Au3Li4 (Immm)
functional: PET-OMat-S (machine-learned potential)
formation energy per atom: -0.5 eV atom⁻¹